First-principles data

second transition state in the aqueous cleavage of the Si-C bond of Si(OH)3-CH3 (a cluster model of a low-k organosilicate) by water, 3 further explicit waters, in pure water, associative path; at this point: Si-C breaks and H transfer by ωB97M-V/SMD//B3LYP-D4 → Si-C Wiberg bond order (bond to the leaving group) 0.42, IAO charge on the central Si atom 1.82 e, intrinsic atomic orbital (IAO) charge of the departing carbon -0.90 e
intermediate in the aqueous cleavage of the Si-C bond of Si(OH)3-C≡CH (a cluster model of a low-k film, as made or after a plasma) by HF, 3 further explicit waters, etchant at 1 mol/L, associative path; at this point: adduct by ωB97M-V/SMD//B3LYP-D4 → Si-C Wiberg bond order (bond to the leaving group) 0.71, IAO charge on the central Si atom 1.82 e, intrinsic atomic orbital (IAO) charge of the departing carbon -0.47 e, WBI of the newly formed Si–F bond 0.47